Computed values

With r²SCAN+U and HSE06, we obtain for sodium cobalt carbonophosphate (space group P2₁) a highest polar longitudinal frequency of 1594 cm-1.